First-principles data

| Formula | Symmetry | System | Method | Remark | Net moment [μB per atom] |
|---|---|---|---|---|---|
| Fe4Pd3Ni | C2/m | (010) surface, 6.8 Å film | GGA-PBEsol | - | 1.68 |
| V2Co2Au | P4/mbm | (100) surface, 6.8 Å film | GGA-PBEsol | - | 0.29 |
| VCo2Ni | R-3m | (0001) surface, 12.0 Å film | GGA-PBEsol | doubtful | 0.27 |
| Cd₂Mn₃O₈(110) surface | C2/m | film 15.1 angstroms in thickness | r2SCAN meta-GGA | not the ground state | 0.69 |